Calculated properties

Sr-substituted m-phase ZrO2 (P21/c) with a Sr cation fraction of 3.12% and a compensating O-vacancy fraction of 1.56%, zero external stress, random alloy modelled by one Zr31SrO63 SQS / DFT (LDA) (remark: not checked against measurements) / mean high-frequency relative permittivity: 5.23
Ba-substituted m-phase HfO2 (P21/c) with a Ba cation fraction of 6.25% and a compensating O-vacancy fraction of 3.12%, zero external stress, random alloy modelled by one Hf30Ba2O62 SQS / hybrid DFT (HSE06) (remark: not checked against measurements) / mean high-frequency relative permittivity: 4.21
tetragonal Hf0.5Zr0.5O2 (P42/nmc) with cation sites 6.25% occupied by Sc and O sites 1.56% vacant for compensation and 3.12% vacant uncompensated, zero external stress, random alloy modelled by one Hf15Zr15Sc2O61 SQS / DFT (LDA) (remark: not checked against measurements) / mean high-frequency relative permittivity: 5.91
monoclinic (P21/c) Hf0.5Zr0.5O2 with Tm on 18.8% of the cation sites and compensating vacancies on 4.69% of the O sites, stress-free, one quasi-random Hf13Zr13Tm6O61 cell / DFT (LDA) (remark: not checked against measurements) / mean high-frequency relative permittivity: 4.89
polar orthorhombic (Pca21) HfO2 with Nd on 18.8% of the cation sites and compensating vacancies on 4.69% of the O sites, zero external stress, random alloy modelled by one Hf26Nd6O61 SQS / hybrid DFT (HSE06) (remark: not checked against measurements; the polar phase is strongly distorted) / mean high-frequency relative permittivity: 4.29
tetragonal (P42/nmc) Hf0.5Zr0.5O2 doped with 3.12 at.% C (cation basis), zero external stress, random alloy modelled by one Zr16Hf15CO64 SQS / r2SCAN+rVV10 (remark: not checked against measurements; the tetragonal cell is distorted, and is tetragonal only on average) / mean high-frequency relative permittivity: 4.83
Nb-doped monoclinic Hf0.5Zr0.5O2 (P21/c) with 12.5% of cation sites doped and charge-compensating cation vacancies on 3.12% of cation sites, zero external stress, random alloy modelled by one Zr14Hf13Nb4O64 SQS / hybrid DFT (HSE06) (remark: not checked against measurements) / mean high-frequency relative permittivity: 4.50
tetragonal (P42/nmc) Hf0.5Zr0.5O2 doped with 37.5 at.% Ce (cation basis), zero external stress, random alloy modelled by one Ce12Hf10Zr10O64 SQS / hybrid DFT (HSE06) (remark: not checked against measurements; the tetragonal cell is distorted, and is tetragonal only on average) / mean high-frequency relative permittivity: 4.97
Gd-substituted m-phase ZrO2 (P21/c) with a Gd cation fraction of 12.5% and a compensating O-vacancy fraction of 3.12%, zero external stress, random alloy modelled by one Zr28Gd4O62 SQS / hybrid DFT (HSE06) (remark: not checked against measurements) / mean high-frequency relative permittivity: 4.39
tetragonal (P42/nmc) ZrO2 with Ce on 6.25% of the cation sites, clamped to the polar phase's (111) plane at -1% biaxial strain, in its own lowest orientation, one quasi-random Zr30Ce2O64 cell / DFT (LDA) (remark: not checked against measurements) / mean high-frequency relative permittivity: 5.76
polar orthorhombic (Pca21) Hf0.5Zr0.5O2 with Mn on 9.38% of the cation sites and compensating vacancies on 4.69% of the O sites, zero external stress, random alloy modelled by one Zr15Hf14Mn3O61 SQS / DFT (LDA) (remark: not checked against measurements; the gap is narrow, which makes responses unsure) / mean high-frequency relative permittivity: 5.46
polar Pca2₁ phase of HfO2 with 3.12 cat.% Ca and 6.25 cat.% Nb, zero external stress, random alloy modelled by one Hf29Nb2CaO64 SQS / DFT (r2SCAN) (remark: not checked against measurements) / mean high-frequency relative permittivity: 4.80
Ga–Sc co-doped polar o-phase ZrO2 (Pca2_1) with Ga on 3.12% and Sc on 3.12% of cation sites, compensated by vacancies on 1.56% of O sites, zero external stress, random alloy modelled by one Zr30GaScO63 SQS / DFT (LDA) (remark: not checked against measurements) / mean high-frequency relative permittivity: 5.44
tetragonal (P42/nmc) ZrO2 with Y on 6.25% of the cation sites, Ce on 3.12% of the cation sites and compensating vacancies on 1.56% of the O sites, stress-free, one quasi-random Zr29Y2CeO63 cell / r2SCAN+rVV10 (remark: not checked against measurements) / mean high-frequency relative permittivity: 5.10
polar orthorhombic (Pca21) Hf0.5Zr0.5O2 with Eu on 18.8% of the cation sites and compensating vacancies on 4.69% of the O sites, zero external stress, random alloy modelled by one Hf13Zr13Eu6O61 SQS / hybrid DFT (HSE06) (remark: not checked against measurements; the polar phase is strongly distorted; a more distorted form of the stress-free polar phase is lower) / mean high-frequency relative permittivity: 4.38
P21/c Hf0.5Zr0.5O2 with 6.25% of the cations replaced by Al and 3.12% by W, zero external stress, random alloy modelled by one Zr15Hf14Al2WO64 SQS / DFT (r2SCAN) (remark: not checked against measurements) / mean high-frequency relative permittivity: 4.69
polar orthorhombic (Pca21) ZrO2 with Y on 12.5% of the cation sites and compensating vacancies on 3.12% of the O sites, with the dopants filling adjacent cation planes in turn, normal to the polar phase's c axis, stress-free, Zr28Y4O62 cell / hybrid DFT (HSE06) (remark: the polar phase is strongly distorted) / mean high-frequency relative permittivity: 4.53
t-HfO2 (P42/nmc), pinned to the (001) surface mesh of the polar phase at -3% biaxial strain, own lowest-energy film orientation / DFT (LDA) (remark: not checked against measurements) / mean high-frequency relative permittivity: 5.23
tetragonal (P42/nmc) HfO2 with Gd on 6.25% of the cation sites and F on 3.12% of the anion sites, stress-free, one quasi-random Hf30Gd2O62F2 cell / hybrid DFT (HSE06) (remark: not checked against measurements; the tetragonal cell is distorted, and is tetragonal only on average) / mean high-frequency relative permittivity: 4.33
t-Hf0.5Zr0.5O2:Sr (P42/nmc) with 3.12% Sr on the cation sublattice and 1.56% charge-compensating V_O on the O sublattice, zero external stress, random alloy modelled by one Zr16Hf15SrO63 SQS / hybrid DFT (HSE06) (remark: not checked against measurements; the tetragonal cell is distorted, and is tetragonal only on average) / mean high-frequency relative permittivity: 4.51
t-ZrO2:Be (P42/nmc) with 3.12% Be on the cation sublattice and 1.56% charge-compensating V_O on the O sublattice, film constrained in plane to the (111) net of the polar phase, biaxially strained by -2%, own lowest-energy orientation, alloy modeled by one Zr31BeO63 SQS / DFT (LDA) (remark: not checked against measurements) / mean high-frequency relative permittivity: 5.48
Dy-substituted m-phase ZrO2 (P21/c) with a Dy cation fraction of 6.25% and a compensating O-vacancy fraction of 1.56%, zero external stress, random alloy modelled by one Zr30Dy2O63 SQS / DFT (LDA) (remark: not checked against measurements) / mean high-frequency relative permittivity: 5.19
tetragonal (P42/nmc) Hf0.5Zr0.5O2 with Ca on 6.25% of the cation sites and compensating vacancies on 3.12% of the O sites, stress-free, one quasi-random Hf15Zr15Ca2O62 cell / DFT (r2SCAN) (remark: not checked against measurements; the tetragonal cell is distorted, and is tetragonal only on average) / mean high-frequency relative permittivity: 4.77
polar orthorhombic (Pca21) Hf0.5Zr0.5O2 with In on 3.12% of the cation sites and Ta on 3.12% of the cation sites, stress-free, one quasi-random Hf15Zr15InTaO64 cell / DFT (LDA) (remark: not checked against measurements) / mean high-frequency relative permittivity: 5.35